r²SCAN run on Hf6CN3 in Pm, +1.5% biaxial strain in the (100) plane finished: average DOS within approximately ±0.2 eV of the Fermi level = 0.374 states/eV per atom, mean biaxial stress (tension positive) = 7.089 GPa
GGA-PBEsol run on ThZnSe3 in Cmcm finished: average volume per atom = 22.9 A^3/atom
GGA-PBEsol run on YSi2TaO8 in I-4m2 finished: a = 6.665 Å, length of lattice vector c = 5.944 Å, density ρ = 5.711 g/cm³, avg. NN distance rNN = 1.722 Å, minimum distance from Si to its nearest neighbors = 1.630 Å, maximum first-shell bond length around silicon = 1.646 Å
PET-MAD-S 1.6 (machine-learned potential) run on GaAlAsSb in R3m finished: bulk modulus K = 59 GPa
GGA-PBE run on WMo7N8 in Cm, at 6 GPa finished: maximum first-shell bond length around tungsten = 2.168 Å, (V − V0)/V0 = -1.748 %
GGA-PBEsol run on TiSSe, 2D sheet finished: average DOS within approximately ±0.2 eV of the Fermi level = 0.234 states/eV per atom
GGA-PBEsol run on YAlN2 in C2/m finished: average electron effective mass = 0.32 m_0
PET-MAD-S 1.6+D3(BJ) (machine-learned potential) run on Ge3Si3N8 in R-3m finished: Voigt–Reuss–Hill shear modulus = 212.8 GPa, VRH Young's modulus = 507.6 GPa, elastic modulus C11 = 602.0 GPa, elastic modulus C12 = 129.6 GPa, elastic modulus C13 = 88.16 GPa, elastic modulus C33 = 662.2 GPa